compound, symmetry, system, functional, result
FePO4-II, -, iron 2p3/2 core state, HSE06, binding energy with respect to the top of the valence band 706.93 eV
3R β-CuSCN, -, nitrogen 1s core state, HSE06, binding energy with respect to the top of the valence band 397.62 eV
BaLu2O4, Pnma, oxygen 1s core state, HSE06, binding energy with respect to the top of the valence band 526.20 eV
Sc2TeSe2, Immm, Se 3d5/2 core level, HSE06, binding energy with respect to the top of the valence band 52.74 eV
sinoite (Si2ON2), -, silicon 2p3/2 core state, HSE06, binding energy with respect to the top of the valence band 99.40 eV
Ba2TaN3, C2/c, barium 3d5/2 core state, HSE06, binding energy with respect to the top of the valence band 774.38 eV
ordered Mg0.25Zn0.75Se, P-43m, magnesium 2p3/2 core state, HSE06, binding energy with respect to the top of the valence band 49.02 eV
brownmillerite Sr2In2O5, Ima2, "Sr 3d core level, reference: strontium, in space group 225", r2SCAN, binding energy with respect to the top of the valence band 132.02 eV; core-level shift (CLS) -2.18 eV; initial-state CLS -3.90 eV; final-state contribution to the core-level shift 1.71 eV
Mg2ZnO3, P-3m1, oxygen 1s core state, HSE06, binding energy with respect to the top of the valence band 526.84 eV
Ba4Nb2O9, P63/m, barium 3d5/2 core state, HSE06, binding energy with respect to the top of the valence band 773.36 eV
C54 RuAl2, -, "ruthenium 3d core state, reference: ruthenium, in space group 194", r2SCAN, binding energy with respect to the top of the valence band 280.00 eV; core-level shift (CLS) 0.00 eV; initial-state CLS -0.46 eV; final-state contribution to the core-level shift 0.46 eV
ordered In0.75Al0.25Sb, P-43m, antimony 3d5/2 core state, HSE06, binding energy with respect to the top of the valence band 524.67 eV
BaCa2MgSi2O8, P-3, oxygen 1s core state, HSE06, binding energy with respect to the top of the valence band 526.93 eV
ScAlO3 perovskite, Pnma, aluminum 2p3/2 core state, HSE06, binding energy with respect to the top of the valence band 70.69 eV
CuTa2O6, P42/mnm, "tantalum 4f core state, reference: tantalum, in space group 229", r2SCAN, binding energy with respect to the top of the valence band 24.46 eV; core-level shift (CLS) 2.86 eV; initial-state CLS 1.32 eV; final-state contribution to the core-level shift 1.55 eV
ordered Hf0.75Zr0.25O2, I-42m, oxygen 1s core state, HSE06, binding energy with respect to the top of the valence band 526.36 eV
2H-MoSe2, P63/mmc, selenium 3d5/2 core state, HSE06, binding energy with respect to the top of the valence band 53.26 eV
SrCu3Sn4O12, Im-3, "O 1s core level, reference: IrO2, in space group 136", r2SCAN, binding energy with respect to the top of the valence band 528.87 eV; core-level shift (CLS) -1.13 eV; initial-state CLS -2.47 eV; final-state contribution to the core-level shift 1.33 eV
Ti3SnO8, Immm, "oxygen 1s core state, reference: IrO2, in space group 136", r2SCAN, binding energy with respect to the top of the valence band 528.13 eV; core-level shift (CLS) -1.87 eV; initial-state CLS -3.00 eV; final-state contribution to the core-level shift 1.13 eV
BaZn2Si2O7, Cmcm, silicon 2p3/2 core state, HSE06, binding energy with respect to the top of the valence band 98.53 eV
ordered ZnSn0.5Si0.5As2, I-4, "arsenic 3d core state, reference: arsenic, in space group 166", r2SCAN, binding energy with respect to the top of the valence band 40.49 eV; core-level shift (CLS) -1.21 eV; initial-state CLS -1.48 eV; final-state contribution to the core-level shift 0.28 eV
hexagonal antiperovskite Ba3BiN, -, bismuth 4f7/2 core state, HSE06, binding energy with respect to the top of the valence band 154.26 eV
zavaritskite (BiOF), P4/nmm, Bi 4f7/2 core level, HSE06, binding energy with respect to the top of the valence band 155.29 eV
2H-SrNiO3, -, "nickel 2p core state, reference: NiAl, in space group 221", r2SCAN, binding energy with respect to the top of the valence band 854.81 eV; core-level shift (CLS) 2.01 eV; initial-state CLS 1.09 eV; final-state contribution to the core-level shift 0.93 eV
Te2SO7, Pmn21, "S 2p core level, reference: 2H-TaS2, in space group 194", r2SCAN, binding energy with respect to the top of the valence band 166.88 eV; core-level shift (CLS) 6.07 eV; initial-state CLS 4.07 eV; final-state contribution to the core-level shift 2.00 eV
AgCdInS3, Cm, "In 3d core level, reference: indium, in space group 139", r2SCAN, binding energy with respect to the top of the valence band 444.58 eV; core-level shift (CLS) 0.68 eV; initial-state CLS -0.25 eV; final-state contribution to the core-level shift 0.92 eV
HfSnO4, I-4m2, hafnium 4f7/2 core state, HSE06, binding energy with respect to the top of the valence band 13.27 eV
Lu2Ru2O7, Fd-3m, Lu 4d5/2 core level, HSE06, binding energy with respect to the top of the valence band 189.31 eV
Ag3PS4, Pmn21, "silver 3d core state, reference: silver, in space group 225", r2SCAN, binding energy with respect to the top of the valence band 367.63 eV; core-level shift (CLS) -0.67 eV; initial-state CLS -1.58 eV; final-state contribution to the core-level shift 0.91 eV
CuAu-ordered GaAs0.5P0.5, P-4m2, "arsenic 3d core state, reference: arsenic, in space group 166", r2SCAN, binding energy with respect to the top of the valence band 40.36 eV; core-level shift (CLS) -1.34 eV; initial-state CLS -1.69 eV; final-state contribution to the core-level shift 0.34 eV
In2Se3, P-3m1, indium 3d5/2 core state, HSE06, binding energy with respect to the top of the valence band 441.11 eV
InAl2N3, Cmc21, "In 3d core level, reference: indium, in space group 139", r2SCAN, binding energy with respect to the top of the valence band 442.81 eV; core-level shift (CLS) -1.09 eV; initial-state CLS -2.37 eV; final-state contribution to the core-level shift 1.28 eV